{"compound": "WRu4NiAl2", "space_group": "No. 166", "method": "optB88-vdW", "remark": "doubtful: it includes the strain energy of another functional's geometry", "heat of formation [eV per atom]": -0.32}
{"compound": "Cu2Ag", "space_group": "No. 139", "method": "DFT (r2SCAN)", "heat of formation [eV per atom]": 0.09}